We ran r2SCAN on r2SCAN+rVV10 geometries on 2H-WSe2 (P63/mmc) with Ta on 3.12% of the W sites (5.0×10²⁰ cm⁻³) (bulk layered crystal, periodic array of neutral dopants, at the undoped r2SCAN+rVV10 lattice, no spin-orbit coupling) (remark: the same calculation in HSE06 missed its lab check) and found that its rigid-band c-axis hole optical mass of the dopant-free host at the same carrier concentration is 1.22 m_e and its rigid-band in-plane (⊥ c) optical effective mass of the undoped host at the same hole density is 0.778 m_e.

When 3C-SiC (F-43m) at a substitutional In doping level of 7.6×10²⁰/cm³ (1.56% of C sites) (periodic charge-neutral doping, pristine r2SCAN lattice constants, SOC not included) is calculated with LAK on r2SCAN geometries (remark: not checked against measurements), the theoretical mean energy of the majority-spin In p level in the gap (above the valence band edge) is 1.45 eV, the theoretical bottom of the majority-spin In p level in the gap (above the valence band edge) is 1.09 eV, the theoretical top of the majority-spin In p level in the gap (above the valence band edge) is 1.72 eV, the majority-spin In p gap-state occupancy is 100 % and the share on In of the majority-spin In p level in the gap is 32 %.

When a Ga atom (bonded to 4 O at 1.80 to 1.89 Å) (the lower in coupling of 2 such) in amorphous multicomponent oxide with In, Ga and Zn cations in a mole ratio of 2:3:1 (no defects, quench #1) is calculated with HSE06 on r2SCAN geometries (remark: such values missed their lab check; a learned potential made the glass), the C_Q (e²qQ/h) of ⁷¹Ga is 15.1 MHz.

When butanal adsorbed on methylated amorphous SiO2 with 2.8 Si-CH3/nm² and 1.4 OH/nm² (model of SiOCH) (simulation cell cross-section 1.45 nm²) is calculated with transition-state theory on rev-vdW-DF2//r2SCAN+rVV10 (remark: not checked against measurements; one patch of a glass that a learned potential made; the slab may have a lower form), the kB T² d ln k_des/dT for molecular desorption at 250 °C is 0.69 eV, the log10 of the molecular desorption rate constant in s⁻¹ at 150 °C is 9.2, the log10 of the molecular desorption rate constant in s⁻¹ at 250 °C is 10.8, the log10 of the molecular desorption rate constant in s⁻¹ at 350 °C is 11.8 and the log10 of the molecular desorption rate constant in s⁻¹ at 450 °C is 12.6.

We ran DFT-LDA on perovskite LaErO3 and found that its total (electronic + ionic) dielectric constant (at 0 K) is 34.9.

We ran HSE06 on r2SCAN geometries on a Zn atom (bonded to 4 O; 3.40 Å from the defect) at an O vacancy holding two H (charge +2; as one H on metal and a hydroxyl; the missing O was bonded to 3 In and 1 Zn; nearest metals In at 1.8 Å, Zn at 2.0 Å, In at 2.4 Å, In at 2.6 Å and Ga at 3.5 Å) in InGaZnO4 in the amorphous phase (remark: such values missed their lab check; a learned potential made the glass; includes a lasting rearrangement of the glass) and found that its ⁶⁷Zn quadrupolar coupling constant C_Q is 20.0 MHz.

When Ta adatom on freestanding h-BN (monolayer) with a four-atom pore, made by removing one N and its three neighbours, with all 6 rim atoms replaced by O (relaxed adsorption geometry) is calculated with r2SCAN+rVV10, the Bader charge of Ta is 0.61 e, the Hirshfeld magnetic moment of Ta is 2.69 μ_B, the total magnetisation is 3 μ_B, the r_min(Ta–O) is 2.18 Å and the r_min(Ta–B) is 2.30 Å.

When gaseous Hf(OMe)4(OH2) (name: aquatetramethoxohafnium) is calculated with ωB97M-V without VV10//ωB97X-D3(BJ), the total dipole moment is 0.89 D.

When the aqueous equilibrium [Cu(H2O)6]²⁺ + C10H12N2O8⁴⁻ ⇌ [Cu(C10H12N2O8)]²⁻ + 6 H2O (ligand, in any protonation state: ethylenediaminetetraacetate) is calculated with LC-ωPBE-D3(BJ)/SMD//B3LYP-D4 with no outer waters (remark: the same calculation in ωB97M-V/SMD missed its lab check; the method's mean absolute error on like measurements is 8.8 log units), the decadic logarithm of the complexation constant at 25 °C is 53.7.

We ran binary-encounter-Bethe (BEB) theory on Hartree-Fock orbitals with an ωB97M-V threshold on gaseous MoCl5(NHtBu) (name: (tert-butylamido)pentachloromolybdenum) (remark: not checked against measurements; Hartree-Fock's electronic state may differ from DFT's) and found that its Maxwellian EII rate coefficient at kT_e = 2 eV is 4.4e-16 m³/s, its Maxwellian EII rate coefficient at kT_e = 3 eV is 4.5e-15 m³/s, its Maxwellian EII rate coefficient at kT_e = 5 eV is 3.4e-14 m³/s and its Maxwellian EII rate coefficient at kT_e = 10 eV is 2e-13 m³/s.

When the reaction Al(CH3)2I* → Al(CH3)2* + I* on Al-terminated Al3Ti(110) is calculated with RPBE//rev-vdW-DF2 (remark: an adsorbate has partly split; no saddle, as the path falls straight to the products; further bonds break past the saddle; the top lies below the separated reactants or products), the activation energy along the proposed path, from the adsorbed reactant is -0.03 eV.

When Os(Si) in 4H-silicon carbide (P6_3mc) (at the k site of the Si sublattice, magnetization 1 μB (charge state +1) and 0 μB (charge state 0), metastable geometry in charge state 0) is calculated with DD-r2SCAN, the generalised configuration coordinate offset ΔQ between the +1 and 0 charge states is 0.53 amu^½ Å and the maximum ionic displacement between the +1 and 0 charge states is 0.04 Å.